Calculated properties

ωB97X-D3(BJ) run on gas-phase protolysis MgCp2 + CH3OH → Mg(CH3O)Cp + CpH finished: R_Mg–C (reacting bond in reactant 1) = 2.32 Å, Mayer's bond order for the reacting magnesium-carbon bond in the first-listed reactant = 1.33, Hirshfeld charge q_Mg in reactant 1 = 0.49 e, bond distance d(H–O) (reactant 2, reacting bond) = 0.96 Å, second-reactant Mayer bond order for the H–O bond that undergoes reaction = 0.98